Simulation summary

orthorhombic Sr2MnInSe5 in Cmc21 was studied in r2SCAN+rVV10, where its zz component of the Mn electric-field-gradient tensor in its principal axis system equals 1.74 ×10²¹ V/m², its EFG asymmetry (Mn) equals 0.34, its Mn quadrupolar coupling constant C_Q (absolute value) equals 13.9 MHz, its highest Mn NQR frequency equals 4.07 MHz, its zz component of the In electric-field-gradient tensor in its principal axis system equals 9.85 ×10²¹ V/m² and its EFG asymmetry (In) equals 0.89. orthorhombic C8H7N3S2 in P212121 was studied in r2SCAN+rVV10, where its formation energy per atom equals -0.07 eV/atom. Within r²SCAN, tetragonal AuF2 in I4/mcm is found to have an energy spacing of the two uppermost valence bands of 0.00 eV. orthorhombic Y2Ni2Zn in Immm was studied in r²SCAN, where its zz component of the Y electric-field-gradient tensor in its principal axis system equals 4.33 ×10²¹ V/m², its EFG asymmetry (Y) equals 0.14, its zz component of the Ni electric-field-gradient tensor in its principal axis system equals 5.54 ×10²¹ V/m², its EFG asymmetry (Ni) equals 0.14, its Ni quadrupolar coupling constant C_Q (absolute value) equals 21.7 MHz and its highest Ni NQR frequency equals 10.9 MHz.